Calculated properties

We ran DFT (r2SCAN) on V4AlSiC2 [P-6m2] and found that its states at the Fermi level per eV per atom of its element (V 3d) is 0.80, its states at the Fermi level per eV per atom of its element (Al 3p) is 0.058, its states at the Fermi level per eV per atom of its element (Si 3p) is 0.18 and its states at the Fermi level per eV per atom of its element (C 2p) is 0.036.

We ran r²SCAN+U on Lu<sub>2</sub>NiTiO<sub>6</sub> [R-3] and found that its mean electron effective mass is 5.20 electron masses.

We ran DFT (r2SCAN) on Ca<sub>2</sub>Pd<sub>6</sub>P<sub>3</sub> [P-62m] and found that its interband ε2 (3 eV) is 12 and its interband ε2 (5 eV) is 4.6.

We ran DFT (r2SCAN) on Ta<sub>3</sub>Fe<sub>2</sub>Ru [P4/mmm] and found that its unscreened plasma energy of free electrons is 4.25 eV, its least unscreened plasma energy over polarisations is 3.09 eV, its lowest plasmon is 21.90 eV, its sunlight absorbed by an opaque piece is 43 %, its daylight through a 10 nm film is 18 % and its width of hyperbolic range is 0.00 eV.

We ran DFT (r2SCAN) on NaCuNpSe<sub>3</sub> [Cmcm] and found that its band centre from the valence band top (filled shells, Se 4p) is -2.37 eV.

We ran r²SCAN+rVV10 on Cs2ThBr4Cl2 [C2/m] and found that its field gradient Vzz (Cl) is 0.46 ×10²¹ V/m², its field gradient's asymmetry (Cl) is 0.75, its quadrupole coupling size (Cl) is 0.903 MHz and its highest NQR line (Cl) is 0.492 MHz.

When PrCoAl<sub>4</sub> [Pmma] is calculated with DFT (r2SCAN) (remark: metallic, and in good metals electrons carry most of the heat), the bulk over shear modulus is 1.37, the longitudinal sound speed is 6.26 km/s, the transverse sound speed is 3.80 km/s, the mean sound speed is 4.20 km/s, the Debye temperature is 480 K and the minimum lattice thermal conductivity is 1.1 W/(m K).

When FeTiMoO6 [P42nm] is calculated with r²SCAN+U, the mean Bader basin volume (Fe) is 9.0 Å³, the mean Bader basin volume (Ti) is 6.8 Å³, the mean Bader basin volume (Mo) is 8.4 Å³ and the mean Bader basin volume (O) is 12.3 Å³.

When CaYAgIn [F-43m] is calculated with DFT (r2SCAN), the permittivity at 633 nm (ε1) is 1.2 and the permittivity at 633 nm (ε2) is 14.

When Cs2PtCl4 [P4/mmm] is calculated with r²SCAN+rVV10, the gap slope with pressure is -37.4 meV/GPa, the calculated gap slope with log volume is 0.48 eV, the calculated least direct gap slope with log volume is 0.48 eV and the hydrostatic bulk modulus is 12.7 GPa.

When CsLiCeCl<sub>6</sub> [P-31c] is calculated with r²SCAN+rVV10, the volume is 33.4 Å³ per atom.

We ran r²SCAN+rVV10 on Sr<sub>6</sub>Bi<sub>3</sub>As [P2<sub>1</sub>/c] and found that its volume is 40.5 Å³ per atom.

When NaScW<sub>2</sub>O<sub>8</sub> [P2/c] is calculated with DFT (r2SCAN), the formation energy is -2.69 eV per atom.

We ran DFT (r2SCAN) on Th6Mn23-type Yb<sub>6</sub>Fe<sub>23</sub> and found that its electrons per atom (filled shells, Yb 5d) is 2.4, its band centre from the Fermi level (filled shells, Yb 5d) is -2.24 eV, its electrons per atom (filled shells, Yb 4f) is 13.5, its band centre from the Fermi level (filled shells, Yb 4f) is -0.99 eV, its electrons per atom (filled shells, Fe 3d) is 6.7 and its band centre from the Fermi level (filled shells, Fe 3d) is -2.38 eV.

We ran DFT (r2SCAN) on Sm2Ni2In [Cmmm] and found that its permittivity at 633 nm (ε1) is -4.4 and its permittivity at 633 nm (ε2) is 18.

When the 193Ir Mössbauer spectrum of NiIrPt [P4mm] is calculated with DFT (r2SCAN), the mean isomer shift against Ir metal is 0.12 mm/s.

When C<sub>9</sub>H<sub>15</sub>NO<sub>7</sub>S [P1] is calculated with r²SCAN+rVV10 shifted to the HSE06 gap, the onset of direct absorption at 1 per μm is 7.19 eV, the calculated onset above band gap is 0.27 eV, the onset of direct absorption at 10 per μm is 8.78 eV, the direct absorption at 589 nm is 0.00 per μm and the efficiency of an ideal solar cell 0.5 μm thick by direct absorption is 0.0 %.

When Y3AuAl3Ge2 [P-62m] is calculated with DFT (r2SCAN), the volume is 20.3 Å³ per atom.

When NaSrBiSe<sub>3</sub> [P2<sub>1</sub>/m] is calculated with r²SCAN+rVV10, the energy above hull is 27 meV/atom, the cohesive energy is 3.63 eV/atom, the density is 5.51 g/cm³ and the formation energy with spin-orbit coupling is -1.292 eV/atom.

We ran r²SCAN+rVV10 on NaLiTl<sub>2</sub>Te<sub>2</sub> [Ibam] and found that its field gradient Vzz (Na) is -0.31 ×10²¹ V/m², its field gradient's asymmetry (Na) is 0.40, its quadrupole coupling size (Na) is 0.771 MHz, its highest NQR line (Na) is 0.396 MHz, its field gradient Vzz (Li) is -0.017 ×10²¹ V/m² and its field gradient's asymmetry (Li) is 0.99.

We ran DFT (r2SCAN) on Pd8Si2Sb [C2/m] and found that its field gradient Vzz (Si) is -1.02 ×10²¹ V/m², its field gradient's asymmetry (Si) is 0.07, its field gradient Vzz (Sb) is -10.8 ×10²¹ V/m², its field gradient's asymmetry (Sb) is 0.86, its quadrupole coupling size (Sb) is 142 MHz and its highest NQR line (Sb) is 38.3 MHz.

We ran DFT (r2SCAN) on skutterudite NiP<sub>3</sub> and found that its states at the Fermi level is 0.48 per eV per atom.

We ran DFT (r2SCAN) on Zr<sub>4</sub>ZnC<sub>3</sub> [P6<sub>3</sub>/mmc] and found that its field gradient Vzz (Zn) is -11.6 ×10²¹ V/m², its field gradient's asymmetry (Zn) is 0.00, its quadrupole coupling size (Zn) is 34.1 MHz and its highest NQR line (Zn) is 10.2 MHz.

When TaFe<sub>2</sub> [Fd-3m] is calculated with DFT (r2SCAN), the log moment slope with log volume is 1.20 and the hydrostatic bulk modulus is 198 GPa.

When KV<sub>2</sub>SbO<sub>8</sub> [Pnma] is calculated with r²SCAN shifted to the HSE06 gap, the refractive index at long wavelengths is 1.91, the electronic permittivity is 3.64, the refractive index at 589 nm is 1.96, the birefringence at long wavelengths is 0.078, the birefringence at 589 nm is 0.082 and the Abbe number is 26.

When CaMgAuGa [C2/m] is calculated with DFT (r2SCAN), the formation energy is -0.59 eV per atom.

We ran DFT (r2SCAN) on SmCoIn<sub>5</sub> [P4/mmm] and found that its electrons per atom (filled shells, Sm 5d) is 2.6, its band centre from the Fermi level (filled shells, Sm 5d) is -2.42 eV, its electrons per atom (filled shells, Co 3d) is 8.0, its band centre from the Fermi level (filled shells, Co 3d) is -1.33 eV, its electrons per atom (filled shells, In 5s) is 1.1 and its band centre from the Fermi level (filled shells, In 5s) is -5.80 eV.

When Mg<sub>5</sub>In<sub>2</sub>Sn [Immm] is calculated with DFT (r2SCAN), the states at the Fermi level per eV per atom of its element (In 5s) is 0.10, the states at the Fermi level per eV per atom of its element (In 5p) is 0.41, the states at the Fermi level per eV per atom of its element (Sn 5s) is 0.043 and the states at the Fermi level per eV per atom of its element (Sn 5p) is 0.54.

We ran DFT (r2SCAN) on AgGa<sub>2</sub> [I4/mcm] and found that its formation energy is 0.11 eV per atom.

When Pb<sub>2</sub>EuI<sub>6</sub> [R-3m] is calculated with r²SCAN+rVV10, the electron density of states mass is 0.52 m_e, the effective density of conduction states at 300 K is 9.4e+18 per cm³, the distance to the next conduction band of its spin is 0.08 eV, the distance to the conduction bottom of the other spin is 0.00 eV, the hole mass is 17 m_e and the hole density of states mass is 7.8 m_e.

We ran DFT (r2SCAN) on In<sub>3</sub>Sn [C2/m] and found that its volume is 26.6 Å³ per atom.

We ran DFT (r2SCAN) on Ti2Co2RhIrSi2 [P-4m2] and found that its interband onset is 0.97 eV, its sunlight absorbed by an opaque piece is 51 %, its daylight through a 10 nm film is 23 %, its width of hyperbolic range is 0.00 eV and its mean interband ε2 from 800 to 2500 nm is 6.5.